Simulation summary

## Hg2ZnO3 (space group Cmc21, No. 36), (100) surface plane, 10.5 Å film
DFT-r2SCAN results
ionization potential (IP): 5.34 eV